DFT results

| Compound | Space group | Case | Functional | Result |
|---|---|---|---|---|
| hexagonal Li4BeZnGe2 | P-6m2 | - | r²SCAN | net magnetic moment μ 0.00 μ_B/atom |
| orthorhombic potassium cadmium trichloride (KCdCl3) | Pnma | - | an optimally tuned hybrid (PBE-based) | SR exact-exchange weight from optimal tuning 47.9 %; second central moment of the Wannier function used in the tuning procedure 1.43 Å² |
| tetragonal Pd4CuZn3 | P4/mmm | no spin | r²SCAN | compression modulus 164 GPa |
| hexagonal LuNi3Si2 | P6/mmm | - | r²SCAN | mean atomic volume 13.3 Å^3/atom |
| Ta4AlC3 MAX phase | - | - | r²SCAN | formation enthalpy -0.65 eV atom⁻¹ |
| hexagonal LaPtH3 | P-6m2 | - | r²SCAN | volumetric mass density 8.13 g/cm³; E_hull (compound itself excluded from the hull) 124 meV atom⁻¹; E_coh per atom 3.90 eV atom⁻¹ |
| hexagonal LiEuAs | P63/mmc | - | GGA-PBE | volumetric mass density 5.86 g/cm³; E_hull (compound itself excluded from the hull) 6 meV atom⁻¹; E_coh per atom 3.22 eV atom⁻¹; D(E_F) 0.31 per eV per atom |
| orthorhombic SrCuScS3 | Cmcm | - | DD-r2SCANH with spin-orbit coupling | DD-r2SCANH minimum direct gap minus fundamental gap 0.23 eV |
| tetragonal KNa2PS4 | I-42m | - | AFQMC on cohesion (with the RPA's size correction) | AFQMC atomization energy per atom 3.44 eV atom⁻¹; relative correlation contribution to the cohesive energy 40 % |
| LuBiSe3 | C2/m | - | DD-r2SCANH with spin-orbit coupling | DD-r2SCANH minimum direct gap minus fundamental gap 0.42 eV |
| monoclinic Hg3S2 | C2/m | - | r2SCAN+rVV10 | formation enthalpy -0.13 eV atom⁻¹ |
| trigonal Cs2MoF6 | P-3m1 | - | GGA-PBE | max. atomic moment 1.06 Bohr magnetons; magnetisation μ_0M 0.13 T; energy by which FM order is favored over the best competing order 1 meV per magnetic atom |